Calculated properties

formula  system  functional  remark  result
pristine ruthenium (0001) substrate  N atom (bonded to 2 C and Si, and to Ru of the surface; one of 2 alike) of intact adsorbed SiMe2(NMe2)2, at a coverage of 0.99/nm²  PBEsol ΔSCF on r2SCAN+rVV10 geometries  its lab check passed, but had no case like this  N 1s core-level binding energy (CLBE, Fermi-level reference, aligned to one measured peak) 399.78 eV
GaMe3 adsorbed on Si(100)-(2×1), with one F on each dimer atom  intact molecule, surface coverage 0.85 nm^-2  r2SCAN+rVV10  at best metastable, as a reacted form is lower in r2SCAN+rVV10  surface deformation energy 0.12 eV; adsorbate strain energy (distortion/interaction analysis) 0.01 eV; adsorbate-surface interaction energy relative to the deformed fragments -0.61 eV; nonlocal dispersion contribution to the adsorption energy -0.36 eV
gaseous Hf(EtCp)  name: (ethylcyclopentadienyl)hafnium  PBE0-D3(BJ)//ωB97X-D3(BJ)  not checked against measurements  IE_v 5.82 eV; electron affinity at the fixed neutral geometry 0.34 eV
hydroxylated m-HfO2(001), OH_br density = 7.6 nm⁻² (br = bridging)  reaction O-H* + O-HfCl3* → (O)2HfCl2* + HCl (later ligand exchange; following O-H* + HfCl4 → O-HfCl3* + HCl; the grafted Hf is bonded to two O and one OH of the surface; one surface proton has also moved), 1.06 nm² simulation cell  rev-vdW-DF2//r2SCAN+rVV10  not checked against measurements; may be largely strain  overall reaction energy, products separated 1.62 eV; energy change of reaction up to the adsorbed products 1.23 eV; desorption energy of the volatile product 0.40 eV
methylated amorphous SiO2 as a model for SiOCH, with 2.8 Si–CH3 nm⁻² and 1.4 OH nm⁻²  H2O adsorbed on a full inhibitor layer of (dimethylamino)trimethylsilane (bound by SiMe3(NMe2) + H* → SiC3H9* + C2H7N; 0.7 per nm²), 1.45 nm² periodic slab model  r2SCAN+rVV10  one patch of a glass that a learned potential made; the slab may have a lower form  shortest distance from the molecule's H to the surface's O 2.17 Å; Bader net charge of the adsorbate -0.02 e
beta-Si3N4  Si_i defect, charge +3, spin 1/2, about Cs symmetry, nucleus: N with 3 Si at 1.76 to 1.80 Å, 2.29 Å from the atom with the most spin  r2SCAN on HSE06 geometries  -  integrated spin magnetization in the atom's Voronoi volume 0.125 electrons
SiMe4 adsorbed on bare Rh(111)  coverage 1.01 per nm², intact  vdW-DF2  the same calculation in r2SCAN+rVV10 missed its lab check  adsorption energy (negative if bound) -0.43 eV
the gas-phase reaction Cu(MeCp) → Cu + MeCp  -  ωB97M-V//PBE0-D3(BJ)  not checked against measurements  BDE at 298 K 219.1 kJ mol⁻¹; ΔrG (298 K, 1 bar) 178 kJ mol⁻¹; ΔrG (500 K, 1 bar) 151 kJ mol⁻¹; ΔrG (700 K, 1 bar) 123 kJ mol⁻¹
aqueous conversion of [Cu(C2H7NO)(H2O)4]²⁺ (octahedral, doublet, ligand bound by 1 alcohol OH and 1 amine N, protonated at coordinated alcohol O) to [Cu(C2H7NO)(H2O)3]²⁺ (square pyramidal, doublet, ligand bound by 1 alcohol OH and 1 amine N, protonated at coordinated alcohol O)  balanced by liquid water; ligand, in any protonation state: ethanolamine  ωB97M-V/SMD//B3LYP-D4 with no outer waters  not checked against measurements  change in standard Gibbs free energy at 25 °C 4.1 kJ mol⁻¹
the reaction MoO(NH3)Cl* → MoO(NH2)Cl* + H* on Mo/N-terminated β-Mo2N(001)  -  harmonic transition-state theory on rev-vdW-DF2  this method missed its lab check on barriers  log10 kf(200 °C) in s⁻¹ 2.1; log10 kf(300 °C) in s⁻¹ 3.9; log10 kf(400 °C) in s⁻¹ 5.2; 300 °C reverse rate constant per site at unit coverages, log10(k/s⁻¹) -0.9
CHCHCHCH on the Si-terminated (111) surface of C54-phase TiSi2  -  rev-vdW-DF2  -  q_Bader(ads) -1.92 e; change in work function due to adsorption of one adsorbate per 1.36 nm² -0.24 eV; top harmonic vibrational frequency of the adsorbed species 3084 1/cm
Si–N bond cleavage in Si(OSiH3)(NH2)2-NHSiH3 (silicon oxynitride cluster model) via acid hydrolysis with H3O⁺ in water  3 additional explicit water molecules, 1 M etchant, associative mechanism  r2SCAN-D4/SMD//B3LYP-D4  this method missed its lab check; the change with temperature is unreliable; probably overstates the barrier, as another protonated group would leave first; ωB97M-V's Si-N barriers are far below those from measured etch rates  log10 of the per-bond transition state theory rate in s⁻¹ at 80 °C in 1 M etchant 7.2; log10 of the per-bond transition state theory rate in s⁻¹ at 160 °C in 1 M etchant 7.9
antipolar Pbca phase of Hf0.5Zr0.5O2 with Y substituted on 6.25% of the cation sites and 1.56% of the O sites vacant for charge compensation  Hf15Zr15Y2O63 SQS supercell, one configuration, matched to the polar phase's (001) plane at +2% biaxial strain, own lowest-energy orientation  r2SCAN  not checked against measurements  energy relative to the polar orthorhombic Pca2_1 film -16.0 meV per formula unit
amorphous hydrogenated silicon carbonitride (a-SiCN:H) containing 39 at.% hydrogen (Si36N22C28H54 model)  reaction Si-H + NH3 → Si-NH2 + H2 of one molecule with one Si-H bond, at one 1.49 Å bond picked for a low transition state, with the attacked Si bonded to 1 H, 1 N and 2 C, and the leaving H to 1 Si, in the product  r2SCAN+rVV10  the glass is a bond-switching model  distance between the attacked Si and the N of the molecule 1.72 Å
aqueous-phase oxidation of Ga(OH)2(H2O)-AsH2 (a model cluster for GaAs) with H2O2 at the Ga-As bond  1 further explicit water, etchant at 1 mol/L, multistep oxidation  ωB97M-V/C-PCM//B3LYP-D4  this method missed its lab check; probably too high, as this functional overestimates saddles with a long O-O bond; includes the metal's uptake of water; the metal may hold too few waters  Gibbs energy of the first transition state relative to the separated reactants (As-O forms, O-O breaks and 2 H transfers, 25 °C) 113.6 kJ/mol
elementary step SiH2I2* + * → SiH2I* + I* on Mo(111)  -  harmonic transition-state theory on optB88-vdW//rev-vdW-DF2  the same calculation in rev-vdW-DF2 missed its lab check on barriers; it probably has a faster way to split; no saddle, as the path falls straight to the products; a reactant or product has no intact minimum; further bonds break past the saddle  log10 kf(200 °C) in s⁻¹ 10.0; log10 kf(300 °C) in s⁻¹ 10.5; log10 kf(400 °C) in s⁻¹ 10.8; log₁₀ of the surface reaction probability per collision from the gas phase at 300 °C 0.0
a-InGaZnO4 obtained at a quenching rate of 3 K ps⁻¹  In atom (bonded to 5 O; to 4 O without the defect; 3.47 Å from the defect) at an O vacancy (charge 0; the missing O was bonded to 3 Ga; nearest metals Ga at 1.7 Å, Ga at 1.9 Å, Ga at 2.4 Å, Ga at 2.8 Å and Zn at 3.3 Å)  HSE06 on r2SCAN geometries  such values missed their lab check, which had only other elements; a learned potential made the glass  QCC C_Q for In-115 163 MHz
the gas-phase dissociation BCl3(OMe2) → BCl2(OMe2) + Cl  -  CCSD(T)//ωB97X-D3(BJ)  not checked against measurements  BDE at 0 K 4.93 eV
HF-induced splitting of Si(OSiH3)3-OSiH3 (SiO2 model cluster) at its Si–O bond under aqueous conditions  3 additional explicit water molecules, 1 M etchant, associative mechanism  ωB97M-V/SMD//B3LYP-D4  this method missed its lab check  E_elec(PC) rel. to isolated reactants -38.7 kJ mol⁻¹
bare AlAs (110) surface  reaction SiH4(g) → SiH3* + H* (dissociative adsorption; SiH3 goes to the As atom and H to the Al atom) at two bonded surface atoms (bare Al and bare As), computational cell spanning 1.36 nm^2  r2SCAN+rVV10  -  change in the cell's outward dipole (with the products adsorbed, from the surface before the step) 0.04 e Å
sapphire (Al2O3)  H_O defect  r2SCAN  this charge state isn't settled; may be far off, from a poor partition  net atomic charge of H from Bader analysis, defect charge state -2 -1.02 e
the gas-phase reaction HfCl4 + NH3 → HfCl3(NH2) + HCl  -  PBE0-D3(BJ)  not checked against measurements  ΔrH(298 K) 76.3 kJ mol⁻¹; entropy change of the reaction at 298 K and 1 bar 28 J/(mol K)
Ti(CH2)Cl3 adspecies on the Al termination of Al3Ti(110)  -  rev-vdW-DF2  some starts fell apart, so it may be short-lived  q_Bader(ads) -2.48 e; change in work function due to adsorption of one adsorbate per 1.4 nm² 0.22 eV; top harmonic vibrational frequency of the adsorbed species 2996 1/cm
gas-phase reaction AlCp → Al + Cp  -  a collision-limit estimate on CCSD(T)//PBE0-D3(BJ) with Lindemann falloff  not checked against measurements  decadic logarithm of the maximum rate coefficient in s⁻¹ at 300 °C in 100 Pa of N2 -17.2